DFT results

When tetragonal HfZrTi$_2$Sb$_2$ in I4mm, #107 (wavelength: 555, thickness: 200) is calculated with PBEsol, for the best-conducting or the mean polarisation (remark: above a zero of ε1 at 0.93 eV that is too damped to count), the ħω_p of the lowest plasmon (most conductive polarisation or polarisation average) is 17.07 eV.